DFT results

GGA-PBEsol predicts that BaSn2O3 (C2/c) (at 2 GPa) has a computed smallest direct gap of 1.433 eV. r²SCAN gives Pb4SnS3Se2 (I4/mmm) a directionally averaged hole effective mass (harmonic mean) of 0.142 m0. AM05 gives CaH2 (Fm-3m) (started as Pbcn) (remark: doubtful: it includes the strain energy of another functional's geometry) an energy relative to the rutile phase of -100.7 meV per atom. r²SCAN predicts that PdNi6Cu3Sn2 (P-3m1) has an a of 4.142 Å, a unit cell dimension c of 10.19 Å, a volumetric mass density of 9.721 g/cm3 and a ⟨d_NN⟩ of 2.503 Å. vdW-DF-C09 gives CuMg3O4 (R-3m) a net magnetization of 0.12 μB per atom. MACE-MPA-0 (machine-learned potential) predicts that ZrAgPb (I4/mmm) has a lowest optical-branch frequency at the BZ center (negative for an imaginary mode) of 50.35 cm^-1. CHGNet 0.3.0 (machine-learned potential) predicts that RbCuWO4 (I-4) (+3% biaxial strain in the (001) plane) has a cell volume per atom of 21.4 Å^3/atom. MACE-MPA-0 (machine-learned potential) gives YAlCu2O2Se2 (P4mm) a lowest optical-branch frequency at the BZ center (negative for an imaginary mode) of -31.53 cm^-1. vdW-DF3-opt1 predicts that Mg6SnSiNF (F-43m) (-2.4% uniaxial strain along [111], other dimensions held) has an elastic strain energy of 3.976 meV per atom and a σ_uniaxial (tensile > 0) of -3.254 GPa. LDA gives TiTaFeCo (F-43m) (-3% biaxial strain in the (001) plane, other dimensions held) a net magnetization of 0.10 μB per atom. LDA gives GeCl2F3I (Cmce) a directionally averaged hole effective mass (harmonic mean) of 1.395 m0. LDA predicts that CoAuSn2 (P-3m1) has a density of states within about 0.2 eV of the Fermi energy of 0.572 states/eV per atom and an average band velocity magnitude at E_F of 6.148 10⁵ m/s.